Computed values

amorphous SiO2 surface with 4.1 OH groups per nm², band of the bend of CH bonded to two C and Ru (mixed with the C-C stretch of CH bonded to two C and Ru; the 2nd highest in wavenumber of 3 such; 3 modes per cell) at the reacting site before the step O-H* + O-Ru(EtCp)* → (O)2Ru* + EtCpH (earlier: Ru(EtCp)(dmpd) binds at O-H and loses dmpd as Hdmpd; dmpd = 2,4-dimethylpentadienyl), computational cell 1.5 nm² in area by r2SCAN+rVV10 (remark: one small patch, and a learned potential made the glass) => share of the assigned vibration in the band 52 %